Computed values

LaSAt (R-3m) / r2SCAN+rVV10 / effective mass of electrons 1.40 m_e